Computed values

Crystal & Symmetry & Theory & Remark & Result \\
\hline
SrGaGeH & P3m1 & r²SCAN + SOC & The undoped crystal's own electrons and holes change the coefficient by 10 μV/K or more up to 10¹⁸ per cm³ at 900 K, and the second set's often at heavier doping and lower temperature too. Those values hang on the gap, and on giving electrons and holes the same relaxation time. r2SCAN usually makes a gap too narrow. HSE06 gives these bands a gap of 0.97 eV & Seebeck coefficient α at 600 K without doping -212 μV/K; Seebeck coefficient α at 900 K without doping -176 μV/K \\
AsSe$_2$ & C2/m, monoclinic & r²SCAN + SOC & The undoped crystal's own electrons and holes change the coefficient by 10 μV/K or more up to 10¹⁹ per cm³ at 900 K, and the second set's often at heavier doping and lower temperature too. Those values hang on the gap, and on giving electrons and holes the same relaxation time. r2SCAN usually makes a gap too narrow. HSE06 gives these bands a gap of 1.08 eV & Seebeck coefficient α at 600 K without doping -108 μV/K; Seebeck coefficient α at 900 K without doping -43 μV/K \\
EuGe2-type calcium disilicide & P$\bar{3}$m1, trigonal & r²SCAN + SOC & The undoped crystal's own electrons and holes change the coefficient by 10 μV/K or more up to 10²¹ per cm³ at 300 K, up to 10²¹ at 600 K and up to 10²¹ at 900 K, and the second set's often at heavier doping and lower temperature too. Those values, of which some even have their sign reversed, hang on the overlap, and on giving electrons and holes the same relaxation time. r2SCAN can close a real gap & Seebeck coefficient α at 300 K without doping -11 μV/K; Seebeck coefficient α at 600 K without doping -22 μV/K; Seebeck coefficient α at 900 K without doping -31 μV/K \\
Ag$_2$GeSeS$_2$ & Cmc2$_1$, orthorhombic & HSE06 + SOC & - & undoped thermopower at 900 K with ∇T along a -590 μV/K; undoped b-axis Seebeck coefficient at 900 K -573 μV/K; intrinsic Seebeck coefficient along the c axis at 900 K -562 μV/K \\
PdNa$_2$Se$_2$ & Cmc2$_1$, orthorhombic & HSE06 + SOC & - & Seebeck coefficient α at 900 K without doping -401 μV/K \\
Ag3SeO3F3 & R3 & r²SCAN + SOC & The undoped crystal's own electrons and holes change the coefficient by 10 μV/K or more up to 10²¹ per cm³ at 300 K, up to 10²¹ at 600 K and up to 10²¹ at 900 K, and the second set's often at heavier doping and lower temperature too. Those values, of which some even have their sign reversed, hang on the overlap, and on giving electrons and holes the same relaxation time. r2SCAN can close a real gap. HSE06 gives these bands a gap of 0.95 eV; The holes are so heavy that they may hop rather than move in bands, which the calculation assumes & Seebeck coefficient α at 300 K without doping -32 μV/K; Seebeck coefficient α at 600 K without doping -57 μV/K; Seebeck coefficient α at 900 K without doping -72 μV/K \\
VBa$_2$N$_3$ & Cmce, orthorhombic & r²SCAN + SOC & - & undoped thermopower at 900 K with ∇T along a -825 μV/K; undoped b-axis Seebeck coefficient at 900 K 106 μV/K; intrinsic Seebeck coefficient along the c axis at 900 K -253 μV/K \\
NiZr$_2$As$_2$ & P6$_3$/mmc, hexagonal & HSE06 + SOC & - & Seebeck coefficient α at 300 K without doping -13 μV/K; Seebeck coefficient α at 600 K without doping -25 μV/K; Seebeck coefficient α at 900 K without doping -32 μV/K \\
AsTeSe$_3$ & P2$_1$/m, monoclinic & r²SCAN + SOC & The undoped crystal's own electrons and holes change the coefficient by 10 μV/K or more up to 10²¹ per cm³ at 300 K, up to 10²¹ at 600 K and up to 10²¹ at 900 K, and the second set's often at heavier doping and lower temperature too. Those values, of which some even have their sign reversed, hang on the overlap, and on giving electrons and holes the same relaxation time. r2SCAN can close a real gap. HSE06 gives these bands no gap & Seebeck coefficient α (undoped, direction of maximum σ, T = 300 K) 5 μV/K; Seebeck coefficient α (undoped, direction of maximum σ, T = 600 K) 5 μV/K; Seebeck coefficient α (undoped, direction of maximum σ, T = 900 K) 3 μV/K; S (undoped, second-best conducting axis, 300 K) -4 μV/K; S (undoped, second-best conducting axis, 600 K) -4 μV/K; S (undoped, second-best conducting axis, 900 K) -1 μV/K \\
Bi2ZnTiO6 & Cm & r²SCAN + SOC & - & Seebeck coefficient α (undoped, direction of maximum σ, T = 900 K) -143 μV/K; S (undoped, second-best conducting axis, 900 K) -53 μV/K; Seebeck coefficient α without doping (third most conductive axis, T = 900 K) -892 μV/K \\
MoWS$_4$ & Cmm2, orthorhombic & r²SCAN + SOC & The undoped crystal's own electrons and holes change the coefficient by 10 μV/K or more up to 10¹⁸ per cm³ at 900 K, and the second set's often at heavier doping and lower temperature too. Those values hang on the gap, and on giving electrons and holes the same relaxation time. r2SCAN usually makes a gap too narrow. HSE06 gives these bands a gap of 1.49 eV & undoped thermopower at 600 K with ∇T along a -53 μV/K; undoped thermopower at 900 K with ∇T along a -33 μV/K; undoped b-axis Seebeck coefficient at 600 K 105 μV/K; undoped b-axis Seebeck coefficient at 900 K 96 μV/K; intrinsic Seebeck coefficient along the c axis at 600 K -186 μV/K; intrinsic Seebeck coefficient along the c axis at 900 K -137 μV/K \\
PtRb$_2$Te$_2$ & Immm, orthorhombic & HSE06 + SOC & - & undoped thermopower at 900 K with ∇T along a -532 μV/K; undoped b-axis Seebeck coefficient at 900 K -185 μV/K; intrinsic Seebeck coefficient along the c axis at 900 K -121 μV/K \\
Al$_5$P$_3$Se$_3$ & Pmm2, orthorhombic & r²SCAN + SOC & - & Seebeck coefficient α at 600 K without doping -460 μV/K; Seebeck coefficient α at 900 K without doping -338 μV/K \\
HgZnS2 & Cm & r²SCAN + SOC & The undoped crystal's own electrons and holes change the coefficient by 10 μV/K or more up to 10¹⁸ per cm³ at 900 K, and the second set's often at heavier doping and lower temperature too. Those values hang on the gap, and on giving electrons and holes the same relaxation time. r2SCAN usually makes a gap too narrow. HSE06 gives these bands a gap of 1.52 eV & Seebeck coefficient α at 600 K without doping -523 μV/K; Seebeck coefficient α at 900 K without doping -348 μV/K \\
Ga$_2$Sr$_3$O$_6$ & I4/mmm, tetragonal & r²SCAN + SOC & - & Seebeck coefficient α at 900 K without doping -573 μV/K \\
B2 RhAl & Pm-3m & r²SCAN + SOC & The undoped crystal's own electrons and holes change the coefficient by 10 μV/K or more up to 10²¹ per cm³ at 300 K, up to 10²¹ at 600 K and up to 10²¹ at 900 K, and the second set's often at heavier doping and lower temperature too. Those values, of which some even have their sign reversed, hang on the overlap, and on giving electrons and holes the same relaxation time. HSE06 gives these bands no gap & Seebeck coefficient α at 300 K without doping -3 μV/K; Seebeck coefficient α at 600 K without doping -8 μV/K; Seebeck coefficient α at 900 K without doping -13 μV/K \\